Calculations on HfSnPtS6 (space group P-31c) with optB88-vdW (remark: doubtful: it includes the strain energy of another functional's geometry) yield an E_form of -1.0 eV/atom.
With DFT-LDA, we obtain for tetragonal Sr5Cu intermetallic (space group #123) an E_form of 0.0 eV/atom.
With GGA-PBEsol, we obtain for Ba4YSbO8 (space group Cmmm) an E_form of -2.8 eV/atom.
With optB88-vdW, we obtain for Y4Hf3 (space group I4/mmm) (remark: doubtful: it includes the strain energy of another functional's geometry) an E_form of 0.1 eV/atom.
With HSE06 hybrid DFT, we obtain for trigonal SnCd5S5Te (space group #156) (remark: doubtful: it includes the strain energy of another functional's geometry) an E_form of -0.5 eV/atom.
With BLYP, we obtain for Ti3Ir2Cu (space group P-3m1) (remark: doubtful: it includes the strain energy of another functional's geometry) an E_form of -0.7 eV/atom.
Calculations on GaSeO (space group P1) with rev-vdW-DF2 yield an E_form of -1.1 eV/atom.
With HSE06 hybrid DFT, we obtain for Sc4MoIr3 (space group I4/mmm) (remark: doubtful) an E_form of -0.8 eV/atom.
With SevenNet-l3i5 (machine-learned potential), we obtain for MnCo7 (space group Fm-3m) an E_form of 0.0 eV/atom.
Calculations on orthorhombic CdPbAs2 (cadmium lead arsenide) (space group #40) with GAM yield an E_form of 0.1 eV/atom.
Calculations on cubic NaZnPbSb (sodium zinc lead antimonide) (space group #216) with vdW-DF3-opt2 yield an E_form of 0.0 eV/atom.
With MACE-MPA-0 (machine-learned potential), we obtain for orthorhombic Ag3GeS4 (space group #31) an E_form of -0.2 eV/atom.